{"compound": "Ge(110) surface with its remaining dangling bonds terminated by H", "system": "reaction SiH3* → SiH* + H2(g) (elimination from an adsorbed fragment; the group's H leaves with one of its own H atoms) at two bonded surface atoms (Ge-SiH3 and Ge-H), surface supercell of 1.36 nm²", "method": "r2SCAN+rVV10", "remark": "the saddle covers only part of the step", "H-H distance at the transition state (a bond that the reaction forms) [Å]": 1.12, "Si-H distance at the transition state (a bond that the reaction breaks, shorter of two) [Å]": 1.55, "Si-H distance at the transition state (a bond that the reaction breaks, longer of two) [Å]": 1.63, "lower bound on the transition state's imaginary frequency [cm-1]": 940}
{"compound": "H-covered Si(001)-2×1, strained by −1.5% in its plane", "system": "reaction H* + H* → H2(g) (recombinative desorption) with one atom from each of two neighbouring top atoms that aren't dimerised (SiH-H and SiH-H), 2.29 nm² cell", "method": "r2SCAN+rVV10", "H-H distance at the transition state (a bond that the reaction forms) [Å]": 0.88, "Si-H distance at the transition state (a bond that the reaction breaks, shorter of two) [Å]": 1.78, "Si-H distance at the transition state (a bond that the reaction breaks, longer of two) [Å]": 2.22, "lower bound on the transition state's imaginary frequency [cm-1]": 1059}
{"compound": "(2×1)-reconstructed Si0.5Ge0.5(100) with each dimer atom capped by one H", "system": "reaction Ge-H* + SiH3Me → Ge-SiH2Me* + H2 (SiH3Me = methylsilane), supercell area of 1.22 nm²", "method": "r2SCAN+rVV10", "remark": "one random arrangement of the alloy", "H-H distance at the transition state (a bond that the reaction forms) [Å]": 0.81, "Si-Ge distance at the transition state (a bond that the reaction forms) [Å]": 3.80, "Ge-H distance at the transition state (a bond that the reaction breaks) [Å]": 2.32, "Si-H distance at the transition state (a bond that the reaction breaks) [Å]": 2.03, "lower bound on the transition state's imaginary frequency [cm-1]": 334}
{"compound": "non-crystalline SiO2 bearing 4.1 surface OH groups per nm²", "system": "reaction O-H* + SiH2Me2 → O-SiHMe2* + H2 (first ligand exchange), simulation cell of area 1.45 nm²", "method": "r2SCAN+rVV10", "remark": "one patch of a glass that a learned potential made", "H-H distance at the transition state (a bond that the reaction forms) [Å]": 1.03, "Si-O distance at the transition state (a bond that the reaction forms) [Å]": 1.87, "H-O distance at the transition state (a bond that the reaction forms) [Å]": 1.48, "O-H distance at the transition state (a bond that the reaction breaks, shorter of two) [Å]": 1.04, "O-H distance at the transition state (a bond that the reaction breaks, longer of two) [Å]": 1.18, "Si-H distance at the transition state (a bond that the reaction breaks) [Å]": 1.72}
{"compound": "non-crystalline Al2O3 with 7.2 surface OH groups per square nanometer", "system": "reaction O-H* + Si3H8 → O-SiH(SiH3)2* + H2, supercell area of 1.11 nm²", "method": "r2SCAN+rVV10", "remark": "one patch of a glass that a learned potential made; other bonds change too; the slab has a lower form", "H-H distance at the transition state (a bond that the reaction forms) [Å]": 0.98, "Si-O distance at the transition state (a bond that the reaction forms) [Å]": 1.66, "O-H distance at the transition state (a bond that the reaction breaks) [Å]": 1.24, "Si-H distance at the transition state (a bond that the reaction breaks) [Å]": 1.76, "lower bound on the transition state's imaginary frequency [cm-1]": 541, "zero-point correction to the transition-state energy (relative to the separated reactants) [eV]": -0.05}
{"compound": "(2×1) phase of H-covered Si(001)", "system": "reaction H* + H* → H2(g) (recombinative desorption) at neighbouring atoms of two dimers in one row (Si-H and Sn-H), surface supercell of 2.36 nm²", "method": "r2SCAN+rVV10", "H-H distance at the transition state (a bond that the reaction forms) [Å]": 0.79, "Si-H distance at the transition state (a bond that the reaction breaks) [Å]": 2.25, "Sn-H distance at the transition state (a bond that the reaction breaks) [Å]": 2.56, "lower bound on the transition state's imaginary frequency [cm-1]": 53}
{"compound": "otherwise clean GaN(10-10), with one Al atom in the nearest like top site that isn't bonded to the site", "system": "reaction H* + H* → H2(g) (recombinative desorption) at two bonded surface atoms (Ga-H and N-H), surface supercell of 1.32 nm²", "method": "r2SCAN+rVV10", "H-H distance at the transition state (a bond that the reaction forms) [Å]": 0.94, "Ga-H distance at the transition state (a bond that the reaction breaks) [Å]": 1.88, "N-H distance at the transition state (a bond that the reaction breaks) [Å]": 1.55, "lower bound on the transition state's imaginary frequency [cm-1]": 1190}
{"compound": "amorphous Si2N2O functionalized with NH2 at 1.7/nm², OH at 3.4/nm² and NH at 3.4/nm²", "system": "reaction N-H* + AsH3 → N-AsH2* + H2, supercell area of 1.18 nm²", "method": "r2SCAN+rVV10", "remark": "one patch of a glass that a learned potential made; the slab has a lower form", "H-H distance at the transition state (a bond that the reaction forms) [Å]": 1.94, "As-N distance at the transition state (a bond that the reaction forms) [Å]": 2.07, "N-H distance at the transition state (a bond that the reaction breaks) [Å]": 1.03, "As-H distance at the transition state (a bond that the reaction breaks) [Å]": 1.96, "lower bound on the transition state's imaginary frequency [cm-1]": 91}
{"compound": "H-covered GaN(0001), strained by −3.0% in its plane", "system": "reaction H* + H* → H2(g) (recombinative desorption) at two neighbouring top atoms (Ga-H and Ga-H), H on three top atoms in four, 0.99 nm² cell", "method": "r2SCAN+rVV10", "H-H distance at the transition state (a bond that the reaction forms) [Å]": 0.78, "Ga-H distance at the transition state (a bond that the reaction breaks, shorter of two) [Å]": 2.37, "Ga-H distance at the transition state (a bond that the reaction breaks, longer of two) [Å]": 2.39, "lower bound on the transition state's imaginary frequency [cm-1]": 437}
{"compound": "otherwise adsorbate-free Si0.75Ge0.25(001) 2×1 surface, epitaxially strained to Si (−1.0%)", "system": "reaction H* + H* → H2(g) (recombinative desorption) at neighbouring atoms of two dimers in one row (Si-H and Si-H), surface supercell of 2.36 nm²", "method": "r2SCAN+rVV10", "remark": "one random arrangement of the alloy", "H-H distance at the transition state (a bond that the reaction forms) [Å]": 0.89, "Si-H distance at the transition state (a bond that the reaction breaks, shorter of two) [Å]": 1.92, "Si-H distance at the transition state (a bond that the reaction breaks, longer of two) [Å]": 2.02, "lower bound on the transition state's imaginary frequency [cm-1]": 300}
{"compound": "otherwise H-covered 4H-SiC(11-20)", "system": "reaction H(g) + NH2* → NH* + H2(g) (abstraction by a radical) at a surface Si atom, neighbouring C atom carrying H, lateral cell area 1.07 nm²", "method": "r2SCAN+rVV10", "H-H distance at the transition state (a bond that the reaction forms) [Å]": 0.87, "N-H distance at the transition state (a bond that the reaction breaks) [Å]": 1.36, "lower bound on the transition state's imaginary frequency [cm-1]": 1023}
{"compound": "β-Si3N4(0001) terminated with 6.0 NH2 and 6.0 NH groups per nm²", "system": "reaction N-H* + SiH4 → N-SiH3* + H2 (first ligand exchange), surface supercell of 1.50 nm²", "method": "r2SCAN+rVV10", "H-H distance at the transition state (a bond that the reaction forms) [Å]": 1.20, "Si-N distance at the transition state (a bond that the reaction forms) [Å]": 1.83, "N-H distance at the transition state (a bond that the reaction breaks) [Å]": 1.18, "Si-H distance at the transition state (a bond that the reaction breaks) [Å]": 1.98, "lower bound on the transition state's imaginary frequency [cm-1]": 1136}
{"compound": "H-precovered AlN(0001), reaction site excepted", "system": "reaction NH2* + H* → NH* + H2(g) (elimination from an adsorbed fragment; the group's H leaves with the other site's H) at two neighbouring top atoms (Al-NH2 and Al-H), 0.75 ML H coverage, 1.00 nm² surface cell", "method": "r2SCAN+rVV10", "remark": "the surface rearranged as it relaxed", "H-H distance at the transition state (a bond that the reaction forms) [Å]": 0.87, "N-H distance at the transition state (a bond that the reaction breaks) [Å]": 1.66, "Al-H distance at the transition state (a bond that the reaction breaks) [Å]": 1.81, "lower bound on the transition state's imaginary frequency [cm-1]": 653}